Calculated properties

- β-Si3N4(0001) surface with 6.0 NH2 and 6.0 NH groups per nm², N atom (in NH; bonded to H, and to N and Si of the surface) of reacted NH (turned into H3N2 (with NH2 from the slab, on Si)), coverage = 0.67/nm2: PBEsol ΔSCF on r2SCAN+rVV10 geometries (remark: not checked against measurements; other products may be lower) nitrogen 1s core-electron binding energy shift (ΔCEBE) from N bonded to 3 H in gaseous NH3 -2.76 eV
- single gas-phase pair of neutral Zr and Ta atoms, lowest electronic state obtained, classical binary collision, repulsive part of the potential only, energy in the centre-of-mass frame: scalar-relativistic CCSD(T) (remark: not checked against measurements) transport cross section at 100 eV 4.82 Å², transport cross section at 300 eV 3.20 Å², transport cross section at 1000 eV 1.86 Å², transport cross section at 3000 eV 1.04 Å²
- reaction CNH2* → NH2* + C* on N-terminated ε-TaN(10-11): harmonic transition-state theory on r2SCAN+rVV10//rev-vdW-DF2 (remark: the same calculation in rev-vdW-DF2 missed its lab check on barriers) log10(k_1/s⁻¹), forward step, T = 200 °C 1.6, log10(k_1/s⁻¹), forward step, T = 300 °C 3.7, log10(k_1/s⁻¹), forward step, T = 400 °C 5.1, log10 of the backward rate constant in site⁻¹ s⁻¹ at 300 °C and unit coverages -3.3
- aqueous conversion of [Cd(HPO4)(H2O)5] (octahedral, singlet, ligand bound by 1 phosphoryl O, protonated at phosphoryl O) to [Cd(HPO4)(H2O)4] (square pyramidal, singlet, ligand bound by 1 phosphoryl O, protonated at phosphoryl O), balanced by liquid water; ligand, in any protonation state: phosphate: ωB97M-V/SMD//B3LYP-D4 with 12 explicit outer waters and a learned potential's vibrations (remark: not checked against measurements; unsure by about 10 kJ/mol) ΔG°(25 °C) 19.0 kJ/mol
- a-In–Ga–Zn–O with cation ratio In:Ga:Zn = 1:1:2, In atom (bonded to 6 O; 2.62 Å from the defect) at interstitial H (charge -1; as a hydroxyl; nearest metals Zn at 2.5 Å, In at 2.6 Å, Zn at 2.6 Å, Zn at 2.9 Å and Zn at 3.0 Å): r2SCAN (remark: not checked against measurements; a learned potential made the glass; it may ionize in a larger cell; metals trap two of the electrons, and in HSE06 such forms are almost never as stable as charge +1; includes a lasting rearrangement of the glass; without the cell's charged background, about 0.2 eV higher per unit of positive charge; with the core hole its sign may differ) In 1s binding energy shift in the initial-state approximation, relative to the In mean in the pristine film 0.09 eV, ΔE_B(In 1s, initial state) with respect to the same site in the defect-free cell 0.15 eV
- gaseous TiOI2, name: diiodooxotitanium: r2SCAN-D4//ωB97X-D3(BJ) (remark: not checked against measurements) ionization energy without geometry relaxation 9.44 eV, adiabatic ionisation potential (AIP) for forming the rearranged cation 9.23 eV, adiabatic electron affinity E_ea 2.71 eV
- surface reaction SiCl3N(C(CH3)(NCH(CH3)2))(CH(CH3)2)(ads) → SiCl2N(C(CH3)(NCH(CH3)2))(CH(CH3)2)(ads) + Cl(ads) on CoSi(100) with Co/Si termination: r2SCAN+rVV10//rev-vdW-DF2 (remark: not checked against measurements; a lower, chelated state may have been missed; the slab's lower magnetic state isn't used) ΔE of reaction with adsorbates at infinite separation -1.83 eV
- the gas-phase reaction Cu(thd)2 + H2O → Cu(OH)(thd) + Hthd, thd: 2,2,6,6-tetramethyl-3,5-heptanedionato: r2SCAN-D4//PBE0-D3(BJ) (remark: not checked against measurements) reaction enthalpy at 298 K 102.8 kJ/mol
- hydroxylated β-Ga2O3(010), with 5.8 terminal OH and 5.8 bridging OH per nm², reaction O-GaEt2* + H2O → O-GaEt(OH)* + C2H6 (co-reactant's ligand exchange; following O-H* + GaEt3 → O-GaEt2* + C2H6; the grafted Ga is bonded to one O and one OH of the surface), 1.37 nm² cell: transition-state theory on HSE06-D3(BJ)//r2SCAN+rVV10 (remark: r2SCAN+rVV10 missed its lab check on barriers; a higher saddle may lie on the way; a lower path may exist; the barrier may be largely the molecule's release from another site) log10 of the number of barrier crossings per second per free site from the gas at 1 Torr, 100 °C -7.0, log10 of the number of barrier crossings per second per free site from the gas at 1 Torr, 200 °C -5.1, log10 of the number of barrier crossings per second per free site from the gas at 1 Torr, 300 °C -3.9, log10 of the number of barrier crossings per second per free site from the gas at 1 Torr, 400 °C -3.0, log10[k(100 °C)/s⁻¹], starting from the adsorbed state -5.3, log10[k(200 °C)/s⁻¹], starting from the adsorbed state -1.5
- hydroxylated m-ZrO2(-111) slab carrying 4.5 bridging OH per nm², reaction O-H* + MoCl5 → O-MoCl4* + HCl at a full inhibitor layer of acetylacetone (enol) (bound by Hacac + OH* → C5H7O2* + H2O; 3.0 per nm²), 10 Pa gas pressure, 1.33 nm² cell: transition-state theory on r2SCAN+rVV10 (remark: not checked against measurements; an unconfirmed saddle; the adsorbed precursor is ionized, so this holds only at about one per cell; with estimated vibrations) log10 of the net rate per site in s⁻¹ at 250 °C, ignoring competing reactions -12.5, log10 of the net rate per site in s⁻¹ at 400 °C, ignoring competing reactions -9.8, log10 of the net rate per site in s⁻¹ at 550 °C, ignoring competing reactions -8.0
- N-for-O substitution in the near-interface region of an a-Al2O3/bixbyite In2O3(001) stack, 0.1 Å inside the bixbyite In2O3 layer, measured from interface 1: r2SCAN (remark: one site in one model; shallow levels aren't counted; includes a wider rearrangement of the stack) thermodynamically stable charge state q at E_F = E_v of bixbyite In2O3 3 e, equilibrium charge state (E_F at the CBM of bixbyite-type In2O3) -1 e
- CaF2(111), ligand transfer F* + Si(CH3)4 → CH3* + SiF(CH3)3, which hands CH3 to a top Ca atom (originally bonded to 7 F), 1.52 nm² slab cell: ωB97M-V//r2SCAN+rVV10 (remark: not checked against measurements) adsorption energy of the unreacted molecule (negative = exothermic) -0.34 eV, net reaction energy including product desorption, relative to the separated reactants 1.50 eV, reaction energy from the separated reactants to the adsorbed products, before desorption 1.00 eV, desorption energy of the volatile product 0.50 eV